Simulation summary

amorphous indium gallium zinc oxide with an atomic ratio of In:Ga:Zn = 2:1:1, Zn atom (bonded to 4 O; 2.92 Å from the defect) at an O vacancy (charge +2; the missing O was bonded to 1 In, 2 Ga and 1 Zn; nearest metals In at 1.9 Å, Ga at 2.2 Å, Zn at 2.2 Å, Ga at 2.3 Å and Zn at 2.9 Å) | LAK on r2SCAN geometries (remark: such values missed their lab check; a learned potential made the glass) | ⁶⁷Zn quadrupolar coupling constant C_Q: 23.3 MHz
gallium zinc oxide (amorphous, 5 Ga per 1 Zn), Zn atom (bonded to 4 O; 3.20 Å from the defect) at an O vacancy holding two H (charge 0; as two H on metals; the missing O was bonded to 3 Ga; nearest metals Ga at 1.7 Å, Ga at 1.9 Å, Ga at 2.1 Å, Zn at 2.9 Å and Ga at 3.0 Å) | HSE06 on r2SCAN geometries (remark: such values missed their lab check; a learned potential made the glass) | ⁶⁷Zn quadrupolar coupling constant C_Q: -23.8 MHz
indium zinc oxide (amorphous, 1 In per 2 Zn), Zn atom (bonded to 4 O; 2.88 Å from the defect) at an O vacancy holding two H (charge +2; as one H on metal and a hydroxyl; the missing O was bonded to 1 In and 3 Zn; nearest metals Zn at 1.9 Å, Zn at 2.0 Å, In at 2.2 Å, Zn at 2.2 Å and Zn at 2.8 Å) | LAK on r2SCAN geometries (remark: such values missed their lab check; a learned potential made the glass) | ⁶⁷Zn quadrupolar coupling constant C_Q: 36.4 MHz
amorphous Ga-Zn oxide (Ga:Zn = 1:2), Zn atom (bonded to 4 O; 3.49 Å from the defect) at an O vacancy (charge 0; the missing O was bonded to 1 Ga and 3 Zn; nearest metals Zn at 1.4 Å, Ga at 1.7 Å, Zn at 2.5 Å, Zn at 2.7 Å and Zn at 2.8 Å) | r2SCAN (remark: such values missed their lab check; a learned potential made the glass; the sign means little, as η is near 1) | ⁶⁷Zn quadrupolar coupling constant C_Q: 22.0 MHz | EFG tensor asymmetry: 0.93
amorphous indium gallium zinc oxide with an atomic ratio of In:Ga:Zn = 3:1:1, Zn atom (bonded to 5 O; 2.21 Å from the defect) at an O vacancy (charge +2; the missing O was bonded to 2 In and 2 Zn; nearest metals Zn at 2.2 Å, In at 2.5 Å, Zn at 2.6 Å, In at 2.7 Å and Zn at 3.6 Å) | r2SCAN (remark: such values missed their lab check; a learned potential made the glass) | ⁶⁷Zn quadrupolar coupling constant C_Q: 33.1 MHz | EFG tensor asymmetry: 0.29
amorphous indium gallium zinc oxide with an atomic ratio of In:Ga:Zn = 1:3:6, Zn atom (bonded to 4 O; 3.63 Å from the defect) at an O vacancy holding one H (charge +1; as H on metal; the missing O was bonded to 4 Zn; nearest metals Zn at 1.8 Å, Zn at 2.1 Å, Zn at 2.7 Å, Zn at 2.8 Å and Ga at 3.5 Å) | LAK on r2SCAN geometries (remark: such values missed their lab check; a learned potential made the glass) | ⁶⁷Zn quadrupolar coupling constant C_Q: 28.3 MHz
gallium zinc oxide (amorphous, 1 Ga per 1 Zn), Zn atom (bonded to 4 O; 3.83 Å from the defect) at an O vacancy holding one H (charge +1; as H on metal; the missing O was bonded to 2 Ga and 1 Zn; nearest metals Ga at 1.8 Å, Zn at 2.0 Å, Ga at 2.8 Å, Ga at 3.5 Å and Ga at 3.6 Å) | HSE06 on r2SCAN geometries (remark: such values missed their lab check; a learned potential made the glass) | ⁶⁷Zn quadrupolar coupling constant C_Q: 16.1 MHz
indium zinc oxide (amorphous, 5 In per 1 Zn), Zn atom (bonded to 4 O; 3.92 Å from the defect) at an O vacancy holding one H (charge -1; as H on metal; the missing O was bonded to 4 In; nearest metals In at 1.7 Å, In at 2.4 Å, In at 2.4 Å, In at 2.8 Å and Zn at 3.4 Å) | HSE06 on r2SCAN geometries (remark: such values missed their lab check; a learned potential made the glass; metals trap two of the electrons, and in HSE06 such forms are almost never as stable as charge +1) | ⁶⁷Zn quadrupolar coupling constant C_Q: -22.5 MHz
amorphous indium gallium zinc oxide with an atomic ratio of In:Ga:Zn = 1:2:1, Zn atom (bonded to 4 O; 2.60 Å from the defect) at interstitial H (charge -1; as H on metal; nearest metals Ga at 1.6 Å, Zn at 2.6 Å, Ga at 2.8 Å, Zn at 2.9 Å and In at 3.0 Å) | LAK on r2SCAN geometries (remark: such values missed their lab check; a learned potential made the glass; usually not the lowest form at this charge; includes a lasting rearrangement of the glass) | ⁶⁷Zn quadrupolar coupling constant C_Q: -14.1 MHz
amorphous indium gallium zinc oxide with an atomic ratio of In:Ga:Zn = 1:1:2, Zn atom (bonded to 4 O; 3.38 Å from the defect) at interstitial H (charge +1; as a hydroxyl; nearest metals Zn at 2.4 Å, Zn at 2.6 Å, Ga at 2.6 Å, In at 2.8 Å and Ga at 2.8 Å) | r2SCAN (remark: such values missed their lab check; a learned potential made the glass) | ⁶⁷Zn quadrupolar coupling constant C_Q: -7.1 MHz | EFG tensor asymmetry: 0.68
gallium zinc oxide (amorphous, 2 Ga per 1 Zn), Zn atom (bonded to 4 O at 1.91 to 2.13 Å), pristine, quenched model 6 | HSE06 on r2SCAN geometries (remark: such values missed their lab check; a learned potential made the glass; the sign means little, as η is near 1) | ⁶⁷Zn quadrupolar coupling constant C_Q: -34.0 MHz
gallium zinc oxide (amorphous, 1 Ga per 5 Zn), Zn atom (bonded to 4 O; 3.64 Å from the defect) at interstitial H (charge +1; as a hydroxyl; nearest metals Zn at 2.3 Å, Zn at 2.5 Å, Zn at 2.5 Å, Zn at 2.6 Å and Zn at 2.7 Å) | HSE06 on r2SCAN geometries (remark: such values missed their lab check; a learned potential made the glass; the sign means little, as η is near 1) | ⁶⁷Zn quadrupolar coupling constant C_Q: -16.7 MHz
amorphous In-Zn oxide (In:Zn = 1:5), Zn atom (neighbours O at 1.91, 1.95 and 1.99 Å; H at 1.71 Å; nearest metal Zn at 2.82 Å; 1.71 Å from the defect) at an O vacancy holding two H (charge 0; as two H on metals; the missing O was bonded to 4 Zn; nearest metals Zn at 1.7 Å, Zn at 2.0 Å, Zn at 2.1 Å, Zn at 2.6 Å and In at 3.1 Å) | HSE06 on r2SCAN geometries (remark: such values missed their lab check; a learned potential made the glass) | ⁶⁷Zn quadrupolar coupling constant C_Q: 20.0 MHz | EFG tensor asymmetry: 0.63
amorphous indium gallium zinc oxide with an atomic ratio of In:Ga:Zn = 3:1:2, Zn atom (neighbours O at 1.95, 2.02 and 2.03 Å; H at 1.75 Å; nearest metal In at 2.93 Å; 1.74 Å from the defect) at an O vacancy holding one H (charge -1; as H on metal; the missing O was bonded to 1 In and 3 Zn; nearest metals Zn at 1.7 Å, Zn at 1.9 Å, In at 2.0 Å, Zn at 2.1 Å and Zn at 3.3 Å) | LAK on r2SCAN geometries (remark: such values missed their lab check; a learned potential made the glass; it may ionize in a larger cell; metals trap two of the electrons, and in HSE06 such forms are almost never as stable as charge +1) | ⁶⁷Zn quadrupolar coupling constant C_Q: -15.5 MHz | EFG tensor asymmetry: 0.85
indium zinc oxide (amorphous, 1 In per 1 Zn), Zn atom (bonded to 3 O; to 4 O without the defect; 1.94 Å from the defect) at an O vacancy with one H 2.0 Å away (charge -1; as H on metal; the missing O was bonded to 1 In and 3 Zn; the metals nearest to the vacant site are In at 1.6 Å, Zn at 1.9 Å, Zn at 2.1 Å, Zn at 2.6 Å and Zn at 3.3 Å) | HSE06 on r2SCAN geometries (remark: such values missed their lab check; a learned potential made the glass; it may ionize in a larger cell; metals trap two of the electrons, and in HSE06 such forms are almost never as stable as charge +1) | ⁶⁷Zn quadrupolar coupling constant C_Q: -31.5 MHz
amorphous indium gallium zinc oxide with an atomic ratio of In:Ga:Zn = 1:3:2, Zn atom (bonded to 5 O; to 4 O without the defect; 2.46 Å from the defect) at interstitial H (charge +1; as a hydroxyl; nearest metals Ga at 2.3 Å, Ga at 2.4 Å, Zn at 2.5 Å, Zn at 2.9 Å and Ga at 3.1 Å) | LAK on r2SCAN geometries (remark: such values missed their lab check; a learned potential made the glass; includes a lasting rearrangement of the glass; the sign means little, as η is near 1) | ⁶⁷Zn quadrupolar coupling constant C_Q: 8.6 MHz
amorphous indium gallium zinc oxide with an atomic ratio of In:Ga:Zn = 10:1:1, Zn atom (bonded to 4 O at 1.91 to 2.05 Å), pristine, quenched model 6 | HSE06 on r2SCAN geometries (remark: such values missed their lab check; a learned potential made the glass) | ⁶⁷Zn quadrupolar coupling constant C_Q: 25.4 MHz
amorphous indium gallium zinc oxide with an atomic ratio of In:Ga:Zn = 5:1:6, Zn atom (bonded to 4 O at 1.93 to 2.02 Å), pristine, quenched model 7 | HSE06 on r2SCAN geometries (remark: such values missed their lab check; a learned potential made the glass) | ⁶⁷Zn quadrupolar coupling constant C_Q: 26.0 MHz
amorphous In-Zn oxide (In:Zn = 1:3), Zn atom (bonded to 4 O at 1.88 to 2.13 Å), defect-free, quenched sample 5 | HSE06 on r2SCAN geometries (remark: such values missed their lab check; a learned potential made the glass) | ⁶⁷Zn quadrupolar coupling constant C_Q: 26.3 MHz
indium zinc oxide (amorphous, 2 In per 1 Zn), Zn atom (bonded to 4 O at 1.90 to 2.09 Å) (the higher in coupling of 2 such), pristine, quenched model 7 | r2SCAN (remark: such values missed their lab check; a learned potential made the glass) | ⁶⁷Zn quadrupolar coupling constant C_Q: -21.0 MHz | EFG tensor asymmetry: 0.86
amorphous indium gallium zinc oxide with an atomic ratio of In:Ga:Zn = 5:1:3, Zn atom (bonded to 5 O; 3.93 Å from the defect) at an O vacancy holding one H (charge -1; as H on metal; the missing O was bonded to 3 In and 1 Zn; nearest metals In at 2.0 Å, In at 2.0 Å, Zn at 2.3 Å, In at 2.5 Å and In at 3.7 Å) | LAK on r2SCAN geometries (remark: such values missed their lab check; a learned potential made the glass; it may ionize in a larger cell; metals trap two of the electrons, and in HSE06 such forms are almost never as stable as charge +1) | ⁶⁷Zn quadrupolar coupling constant C_Q: 17.0 MHz
low-density a-InGaZnO4 (ρ = 4.75 g/cm³), Zn atom (neighbours O at 1.90, 1.93 and 1.97 Å; H at 1.82 Å; nearest metal Zn at 2.80 Å; 1.82 Å from the defect) at an O vacancy holding two H (charge 0; as two H on metals; the missing O was bonded to 1 In and 3 Zn; nearest metals Zn at 1.8 Å, In at 1.9 Å, Zn at 2.0 Å, Zn at 3.2 Å and Zn at 3.2 Å) | HSE06 on r2SCAN geometries (remark: such values missed their lab check; a learned potential made the glass; includes a lasting rearrangement of the glass) | ⁶⁷Zn quadrupolar coupling constant C_Q: 24.6 MHz | EFG tensor asymmetry: 0.62
amorphous In-Ga-Zn oxide (In:Ga:Zn = 1:1:4), Zn atom (bonded to 4 O; 3.84 Å from the defect) at interstitial H (charge -1; as H on metal; nearest metals Zn at 1.6 Å, Zn at 1.8 Å, Zn at 2.7 Å, Zn at 3.0 Å and Ga at 3.1 Å) | HSE06 on r2SCAN geometries (remark: such values missed their lab check; a learned potential made the glass; usually not the lowest form at this charge) | ⁶⁷Zn quadrupolar coupling constant C_Q: -20.7 MHz
amorphous indium gallium zinc oxide with an atomic ratio of In:Ga:Zn = 2:3:1, Zn atom (bonded to 4 O at 1.89 to 2.02 Å) (the higher in coupling of 2 such), pristine, quenched model 6 | HSE06 on r2SCAN geometries (remark: such values missed their lab check; a learned potential made the glass) | ⁶⁷Zn quadrupolar coupling constant C_Q: 21.7 MHz